Crystal & Case & Method & Remark & Greatest force pulling the departing fragment back [eV/Å] & Rise of the departing fragment at the greatest force [Å] \\
\hline
rearranged form of amorphous SiO2 with OH, then modified (added HCl: 4.1 per nm²) & recoil ejection of SiCl2 from the surface, kick along the outward normal to the group SiCl2 as a whole, which has 2 Si-O bonds to the surface and whose Si lies 2.29 Å below the highest atom, 1.45 nm² cell at 0 K, one trajectory after a recoil of 24.4 eV, the departing fragment being the kicked atoms with any ligands that hung on them, less any that have broken away & r2SCAN molecular dynamics & a learned potential made the glass & 8.76 & 1.10 \\